{"formula": "tin triphosphide", "sg": "R-3m", "xc": "r²SCAN+SOC", "remark": "The undoped crystal's own electrons and holes change the coefficient by 10 μV/K or more up to 10²¹ per cm³ at 300 K, up to 10²¹ at 600 K and up to 10²¹ at 900 K, and the second set's often at heavier doping and lower temperature too. Those values hang on the overlap, and on giving electrons and holes the same relaxation time. r2SCAN can close a real gap. HSE06 gives these bands no gap", "intrinsic S at 300 K [μV/K]": 3, "intrinsic S at 600 K [μV/K]": 6, "intrinsic S at 900 K [μV/K]": 9}
{"formula": "Cd2Ge2AsP3", "sg": "C2", "xc": "DFT-r2SCAN", "per-axis u_rms of Cd at T = 0 K [pm]": 4.5, "per-axis u_rms of Cd at T = 300 K [pm]": 11.6}
{"formula": "ZnO", "sg": "P63mc", "xc": "DFT-r2SCAN", "remark": "signs depend on the cell's orientation", "piezoelectric constant d15 [pC/N]": -13.9, "piezoelectric constant d31 [pC/N]": -4.3, "piezoelectric constant d33 [pC/N]": 8.6}
{"formula": "thorium(IV) phosphide", "sg": "I-43d", "xc": "DFT-r2SCAN", "heat of formation [eV per atom]": -1.63, "experiment": "formation enthalpy -273 kcal/mol (single crystal, 298 K)"}